Calculated properties

Calculations on BaPd₂Ga (space group No. 166) with r2SCAN meta-GGA yield an a of 4.419 Å, a unit cell dimension c of 16.77 Å, a calculated density of 7.377 g/cm³, an average nearest-neighbour interatomic distance of 2.773 Å and a shortest nearest-neighbor distance of 2.599 Å. With r2SCAN+D3(BJ), we obtain for Sn₄GeS₄Se₆ (space group No. 156) an a of 3.715 Å and a unit cell dimension c of 30.45 Å. With r2SCAN meta-GGA, we obtain for Sr₂AuZn₄Al₃ (space group No. 115) an a of 4.401 Å and a unit cell dimension c of 10.74 Å. Calculations on Zr3TiN4 (space group P-1) with r2SCAN meta-GGA yield an a of 3.190 Å, a b lattice parameter of 5.519 Å and a unit cell dimension c of 5.527 Å. With r2SCAN+D3(BJ), we obtain for RhNbSe₂Te₂ (space group No. 6) an a of 6.142 Å, a b lattice parameter of 3.671 Å, a unit cell dimension c of 6.380 Å, a calculated density of 7.032 g/cm³, an average nearest-neighbour interatomic distance of 2.578 Å and an angle between the a and c axes of the conventional cell of 91.28 degrees. With r2SCAN meta-GGA, we obtain for an Y-for-Pt substitution (site 2 of 3) in tetragonal Pt₃Al (space group No. 127) (site fraction 1/24) an a of 5.497 Å, a unit cell dimension c of 8.003 Å, an average nearest-neighbor distance at the 13-coordinate dopant site of 2.909 Å and a ΔV/V (per-atom volumes) of 2.494 %. Calculations on a Ta-for-W substitution in tungstia (space group No. 19) (site fraction 1/8) with DFT (PBEsol) yield an a of 5.394 Å, a b lattice parameter of 5.395 Å, a unit cell dimension c of 7.700 Å, an average nearest-neighbor distance at the 6-coordinate dopant site of 1.972 Å and a ΔV/V (per-atom volumes) of 2.684 %. With r2SCAN meta-GGA, we obtain for CdZn₃O₄ (space group No. 121) an a of 4.700 Å and a unit cell dimension c of 9.255 Å. Calculations on a Cl-for-O substitution (site 1 of 2) in Na₃Ca₂TaO₆ (space group No. 70) (site fraction 1/12) with HSE06 hybrid DFT yield an a of 6.759 Å, a b lattice parameter of 9.579 Å, a unit cell dimension c of 20.03 Å, an average nearest-neighbor distance at the doped site of 2.562 Å and a ΔV/V (per-atom volumes) of 5.710 %. Calculations on a Ta-for-Sn substitution in δ-AuSn (space group No. 194) (site fraction 1/16) with r2SCAN meta-GGA yield an a of 4.335 Å, a unit cell dimension c of 5.608 Å, an average nearest-neighbor distance at the 6-coordinate dopant site of 2.743 Å and a ΔV/V (per-atom volumes) of -0.821 %. Calculations on a P-for-S substitution in a sheet of In₂TeS (site fraction 1/9) with r2SCAN meta-GGA yield an a of 4.140 Å, a distance between the outermost atomic planes of 5.353 Å, an average nearest-neighbor distance at the 3-coordinate dopant site of 2.573 Å and a ΔA_atom/A_atom of 0.690 %. With r2SCAN meta-GGA, we obtain for Zr₄GaPN₂ (space group No. 187) an a of 3.345 Å, a unit cell dimension c of 12.95 Å, a calculated density of 6.531 g/cm³, an average nearest-neighbour interatomic distance of 2.413 Å and a shortest nearest-neighbor distance of 2.277 Å.